We ran r2SCAN meta-GGA on Cu substituting for Si at the coincidence interface of Pnma NiSi(010) with Ta-terminated WC-type TaN(0001) (one solute atom per 1.42 nm², matched at 5:19 surface cells, rotated by 7.4°, TaN strained by 3.5% and -3%) (remark: not checked against measurements; an idealized interface, with no sites tried inside the TaN; the host has moments that may be an artifact; the conductor would break within itself first) and found that its free-surface segregation energy from a substitutional site in bulk NiSi (negative if bound) (solute on the NiSi fracture surface) is -1.26 eV.